DFT results

orthorhombic BaNiH4 (space group Cmcm) / the RPA on a reaction (on r²SCAN's orbitals, with some energies from r²SCAN) (remark: from its rivals) / RPA H2 removal energy averaged over the entire H2 content 0.95 eV per molecule